| formula | space group | method | volume per atom [Å^3/atom] |
|---|---|---|---|
| tetragonal Cr1 Li1 N2 | I-42d, no. 122 | r2SCAN | 11 |
| tetragonal H1 La1 Mn1 Sn1 | P4/nmm, no. 129 | r2SCAN+rVV10 | 20 |